Calculated properties

Calculations on ring cleavage of surface-bound cyclo[CCHCHCHCH] to give the open-chain species CHCHCHCHC* on Ru(10-15) with harmonic transition-state theory on r2SCAN+rVV10//rev-vdW-DF2 (remark: the same calculation in rev-vdW-DF2 missed its lab check on barriers) yield a log10 of the forward rate coefficient in s⁻¹ at 200 °C of 5.0, a log10 of the forward rate coefficient in s⁻¹ at 300 °C of 6.3, a log10 of the forward rate coefficient in s⁻¹ at 400 °C of 7.3 and a lg(k$_{rev}$/s⁻¹) at 300 °C of 4.2.

With harmonic transition-state theory on RPBE//rev-vdW-DF2, we obtain for the reaction cyclo[C(C)CHCHCHCH]* → cyclo[C(C)CCHCHCH]* + H* on Rh(211) a log10 of the forward rate coefficient in s⁻¹ at 200 °C of 5.1, a log10 of the forward rate coefficient in s⁻¹ at 300 °C of 6.5, a log10 of the forward rate coefficient in s⁻¹ at 400 °C of 7.5 and a log10(k$_{rev}$/s⁻¹) at 300 °C, per site at unit coverages of 10.3.

With harmonic transition-state theory on r2SCAN+rVV10//rev-vdW-DF2, we obtain for conversion of surface-bound cyclo[CH(O)CHCHCHCH] to cyclo[CCHCH(O)CHCH] by O adatoms, with OH* as co-product, on Mo(321) (remark: the same calculation in rev-vdW-DF2 missed its lab check on barriers) a log₁₀(k$_{1}$/s⁻¹), forward step, per site with θ = 1 for each adsorbed reactant, T = 200 °C of -2.5, a log₁₀(k$_{1}$/s⁻¹), forward step, per site with θ = 1 for each adsorbed reactant, T = 300 °C of 0.2, a log₁₀(k$_{1}$/s⁻¹), forward step, per site with θ = 1 for each adsorbed reactant, T = 400 °C of 2.1 and a log10(k$_{rev}$/s⁻¹) at 300 °C, per site at unit coverages of 5.3.

Calculations on the dissociation of adsorbed O$_{3}$ into adsorbed O$_{2}$ and O on Ir(111) with harmonic transition-state theory on RPBE//rev-vdW-DF2 (remark: it probably has a faster way to split; no saddle, as the path falls straight to the products) yield a log10 of the forward rate coefficient in s⁻¹ at 200 °C of 12.0, a log10 of the forward rate coefficient in s⁻¹ at 300 °C of 12.1, a log10 of the forward rate coefficient in s⁻¹ at 400 °C of 12.1, a log10(k$_{rev}$/s⁻¹) at 300 °C, per site at unit coverages of -5.4 and a log10 of the reactive uptake coefficient per gas-surface collision at T = 300 °C of 0.0.